First-principles data

Co diffusion via vacancies in molybdenum mononitride (MoN) [Pnma] (on the Mo site, paired with a V_Mo, axes b < c < a, rich limits from the pure elements or spontaneous vacancy formation, competing phases ignored) was studied in RPBE on r2SCAN geometries (remark: the same calculation in r2SCAN missed its lab check; the perfect host can distort, which makes this less sure; diffusion in real samples may be far faster), where its activation energy of diffusion with equilibrium vacancies, Mo-rich equals 2.64 eV and its activation energy of diffusion with equilibrium vacancies, N-rich equals 2.20 eV.
Within rev-vdW-DF2, OH on N's site in free-standing monolayer h-BN (remark: the conduction band edge is a weakly bound state; such values missed their lab check) is found to have an E_CBM - E(0/2+) of 5.22 eV.
Within harmonic transition-state theory on RPBE//rev-vdW-DF2, the reaction PtCl(CO)2* → PtCl(CO)* + CO* on Si-terminated PtSi(011) (axes b < a < c) (remark: the barrier may be too low, as DFT didn't follow the whole path) is found to have a 300 °C reverse rate constant per site at unit coverages, log10(k/s⁻¹) of 2.3.
Within HSE06 (relaxed in HSE06) + transition-state theory with r2SCAN prefactors, an O vacancy in amorphous InGaZnO4 (cooled at 270 K/ps) (168-atom sample no. 1) (remark: a learned potential made the glass; not checked against measurements; the highest saddle's energy is only estimated; corrected for the glass's own relaxation) is found to have a log10 D_eff [cm²/s] (T = 100 °C, EF = CBM, trapping at q = 0) of -21.9, a log10 D_eff [cm²/s] (T = 200 °C, EF = CBM, trapping at q = 0) of -17.3, a log10 D_eff [cm²/s] (T = 300 °C, EF = CBM, trapping at q = 0) of -14.3 and a log10 D_eff [cm²/s] (T = 400 °C, EF = CBM, trapping at q = 0) of -12.3.
substitutional Hf on the W site next to S vacancy in freestanding 2H-WS2 monolayer was studied in r2SCAN+rVV10+SOC (remark: such values missed their lab check), where its E(1−/0) - E_VBM equals 0.50 eV, its E_CBM - E(1−/0) equals 1.21 eV, its ε(0/-1) vs. vacuum equals -5.23 eV, its E(2−/1−) - E_VBM equals 1.49 eV, its E_CBM - E(2−/1−) equals 0.22 eV and its ε(-1/-2) vs. vacuum equals -4.23 eV.
The N_O–v_O complex in hafnium(IV) silicate (HfSiO4) [I4_1/amd] (charge +2, spin 1/2, about Cs symmetry, nucleus: Hf with 6 O at 2.00 to 2.21 Å and 1 N at 2.26 Å, 2.26 Å from the atom with the most spin) was studied in HSE, where its integrated spin magnetization in the atom's Voronoi volume equals -0.012 electrons, its s contribution to the site's PAW-sphere spin magnetisation equals -0.001 electrons, its Np↑ − Np↓ in the atom's PAW sphere equals -0.001 electrons and its d-orbital spin population in the atom's PAW sphere equals -0.012 electrons.
Tetrakis(tert-butoxo)hafnium adsorbed on a full inhibitor layer of acetic acid (bound by AcOH + OH* → C2H3O2* + H2O; 3.4 per nm²) on non-crystalline SiO2 with 4.1 surface OH groups per square nanometer (lateral cell area: 1.45 nm²) was studied in r2SCAN+rVV10 (remark: not checked against measurements; one patch of a glass that a learned potential made; the slab has a lower form), where its molecular adsorption energy, E(surface + molecule) − E(surface) − E(molecule) equals -1.23 eV.
tetragonal lanthanum carbide was studied in PBEsol + Boltzmann transport with electron-phonon scattering (remark: the same calculation in r2SCAN missed its lab check), where its ρa(295 K), phonon-limited equals 17.6 μΩ cm, its electrical resistivity due to phonon scattering at 295 K, current along c equals 10.8 μΩ cm, its resistivity due to phonon scattering at T = 295 K (1/σ_avg, with σ averaged over directions) equals 14.5 μΩ cm and its λ_mfp at 295 K, from ρλ/ρe-ph equals 8.29 nm.